Simulation summary

SrMg2S3 [P-3m1] was studied in r2SCAN meta-GGA, where its crystal density equals 3.119 g/cm3, its average nearest-neighbor distance ⟨d_NN⟩ equals 2.697 Å, its length of lattice vector a equals 3.871 Å, its c equals 9.536 Å and its mean distance d_avg of the 6 nearest atoms from the Sr site equals 2.924 Å.
HgAlSI [P3m1] was studied in DFT-LDA, where its compression modulus equals 28 GPa.
Within r2SCAN meta-GGA, Cs2AsF5 [I4mm] is found to have a calculated E_g^dir of 5.296 eV.
When PdTe2 (P-3m1) is measured, the band gap is 0 eV (C6, a metal, no gap). Within HSE06 hybrid DFT, CdI2-type palladium ditelluride is found to have a calculated band gap of 0.0 eV.
Within r2SCAN+D3(BJ), Ga2Se2Te [I41md] (-3% [001] uniaxial strain, lateral dimensions fixed) is found to have a calculated E_g^dir of 2.261 eV.
Within HISS, LaNi2Ge [R-3m] (remark: doubtful: the average over energy may be far from the value at the Fermi level itself, and can even change the other way) is found to have an average DOS within approximately ±0.2 eV of the Fermi level of 0.464 states/eV per atom.
Within GGA-PBEsol, TiPd2Cd [P4/mmm] is found to have a ΔE_f of -0.5 eV atom⁻¹.
Within r2SCAN meta-GGA, CdZr [P4/nmm] is found to have a calculated band gap of 0.0 eV.
BaRu2GeP [I4mm] was studied in HISS+SOC, where its average DOS within approximately ±0.2 eV of the Fermi level equals 0.278 states/eV per atom.
Within r2SCAN meta-GGA, KRbMg3GeP4 [P2] (+1.2% strain applied along the [001] axis) is found to have a volume per atom of 25 A^3/atom.
Within HSE06 hybrid DFT, W2MoSnC4 [P3m1] is found to have a volume per atom of 13 A^3/atom.
CaSnSSe [Pmm2] was studied in DFT-LDA, where its minimum optical phonon frequency ω_min at the Γ point (imaginary modes negative) equals 25.13 1/cm.
Within GGA-PBEsol, Y2PtZn [P4/mmm] is found to have a minimum optical phonon frequency ω_min at the Γ point (imaginary modes negative) of 85.99 1/cm.
Within SevenNet-l3i5 (machine-learned potential), Cd3Zn4Te7 [R3m] is found to have a compression modulus of 39 GPa.
Within DFT-LDA, MgCd2SeSTe [Cm] is found to have a volume per atom of 28 A^3/atom.
CsRbK2I4 [P2/m] was studied in r2SCAN+D3(BJ)-ATM (remark: without LO-TO splitting), where its highest phonon wavenumber at q = 0 (without LO–TO splitting) equals 118 1/cm.
Within MS-PBEl, Nb6C2ON3 [Cm] ((001) plane strained biaxially by +2.4%) is found to have a calculated band gap of 0.0 eV.
Within WC, Cs2RbRhCl6 [Fm-3m] ([110]–[001] shear strain: +4.5%) is found to have a strain energy per atom of 0.365 meV atom⁻¹ and a shear stress τ of 0.090 GPa.
Within r2SCAN+D3(BJ)-ATM, Ti3O [Cmmm] is found to have an average DOS within approximately ±0.2 eV of the Fermi level of 0.482 states/eV per atom, an average electron speed at the Fermi level of 3.420 10⁵ m/s, a Drude ħω_p (rms average over x, y and z) of 3.723 eV and a ⟨ρλ⟩ (orientational average) of 14.24 10⁻¹⁶ Ω m².
MgCdZn2S4 [I-42m] was studied in r2SCAN meta-GGA, where its electron band mass equals 0.21 m₀.
Within r2SCAN meta-GGA, SrCaAl2Si2O8F2 [C2] is found to have a crystal density of 3.780 g/cm3, an average nearest-neighbor distance ⟨d_NN⟩ of 1.774 Å, a length of lattice vector a of 6.510 Å, a unit cell dimension b of 8.598 Å, a c of 6.965 Å and a cell angle beta (conventional cell) of 114.5 °.
Within GGA-PBEsol, SnGeS4 [I-4] (+4.5% biaxial strain in the (100) plane) is found to have a minimum optical phonon frequency ω_min at the Γ point (imaginary modes negative) of 63.54 1/cm.
In the lab, BeO (bromellite, P63mc) at ambient pressure shows a highest zone-centre phonon of 1097 cm⁻¹ (Raman). BeO (beryllium oxide) [Pm-3n] (pressurized to 5 GPa) was studied in PET-OMat-S (machine-learned potential) (remark: without LO-TO splitting), where its highest phonon wavenumber at q = 0 (without LO–TO splitting) equals 1038 1/cm.
Al2Ga2N2PAs [Fmm2] was studied in r2SCAN meta-GGA, where its calculated band gap equals 0.0 eV.